clean W(110), O atom (bonded to C; one of 3 alike) of intact adsorbed W(CO)6, surface coverage 0.88 nm⁻² by r2SCAN+rVV10 (remark: partly dissociated, with a bond stretched by over 18%; at best metastable, as a reacted form is lower) → bonded O–C distance 1.14 angstrom, height above the topmost non-hydrogen atom of the adsorbate-free surface 4.2 angstrom
clean Cu(111), O atom (in C10H14CuO4; bonded to C and Cu; one of 2 alike) of the adsorbed product of the step Cu(acac)2 → Cu(acac)* + acac*, surface coverage 1.14 nm⁻² by r2SCAN+rVV10 (remark: the product may have lower forms) → bonded O–C distance 1.25 angstrom, bonded O–Cu distance 2.06 angstrom, height above the topmost non-hydrogen atom of the adsorbate-free surface 2.8 angstrom
bare (110) face of GaAs, O atom (bonded to C, and to Ga of the surface) of intact adsorbed hexafluoroacetylacetone (enol), surface coverage 0.74 nm⁻² by r2SCAN+rVV10 → bonded O–C distance 1.31 angstrom, r(O_ads–Ga_surf) 1.88 angstrom, height above the topmost non-hydrogen atom of the adsorbate-free surface 1.3 angstrom
4H-SiC in #186, Al-O pair (Al_Si–O_i), 4H polytype, charge state 0, point group Cs by r2SCAN → O–C bond length at the defect 1.376 angstrom, total spin magnetic moment 1 μB
bare Ru(0001), O atom (bonded to C and Hf) of intact adsorbed Hf(OiPr)4, coverage 0.63 per nm² by r2SCAN+rVV10 → bonded O–C distance 1.42 angstrom, bonded O–Hf distance 1.93 angstrom, height above the topmost non-hydrogen atom of the adsorbate-free surface 3.8 angstrom
In2O3(111) (bixbyite, hydroxylated, bridging OH: 3.4 nm⁻²), O atom (in C2H6InO3; bonded to C and O) of the adsorbed product of the step O-InMe2* + O3 → O-InMe(CH2-OOOH)* (earlier: InMe3 binds at O-H and loses Me as CH4), surface coverage 0.56 nm⁻² by r2SCAN+rVV10 (remark: the product may have lower forms) → bonded O–C distance 1.43 angstrom, r(O-O) 1.46 angstrom, height above the topmost non-hydrogen atom of the adsorbate-free surface 1.6 angstrom
hydroxylated monoclinic HfO2(-111), with 2.3 terminal OH and 2.3 bridging OH per nm², O atom (in C8H10O2Ru; bonded to C, and to Hf of the surface) of the adsorbed product of the step Ru(dmbd)(CO)3 → Ru(dmbd)(CO)2* + CO (dmbd = 2,3-dimethylbutadiene), coverage 0.76 per nm² by r2SCAN+rVV10 (remark: the product may have lower forms) → bonded O–C distance 1.18 angstrom, r(O_ads–Hf_surf) 2.40 angstrom, height above the topmost non-hydrogen atom of the adsorbate-free surface 0.7 angstrom